Calculated properties

crystal & case & theory & remark & theoretical intrinsic coercivity from the steepest slope of the polarization-reversal path, forward [MV/cm] & theoretical intrinsic coercivity from the steepest slope of the polarization-reversal path, backward [MV/cm] \\
\hline
Sr-substituted polar orthorhombic Hf$_{0.5}$Zr$_{0.5}$O$_2$ with Sr on 6.25% of cation sites and 3.12% of the O sites vacant to compensate it & ε = -2% (biaxial), (111) film, Hf$_{15}$Zr$_{15}$Sr$_2$O$_{62}$ SQS supercell, uniform P reversal, spacer and polar layers trading places & GGA-PBEsol & the same calculation in r2SCAN+rVV10 missed its lab check; real films switch at far lower fields & 7.0 & 1.5 \\
La-substituted polar orthorhombic ZrO$_2$ with La on 6.25% of cation sites and 1.56% of the O sites vacant to compensate it & (111) film, -2% biaxial strain, Zr$_{30}$La$_2$O$_{63}$ SQS cell, homogeneous polarization switching via Pbcm with O crossing the cation planes & DFT-LDA & the same calculation in r2SCAN+rVV10 missed its lab check; real films switch at far lower fields & 13.3 & 13.2 \\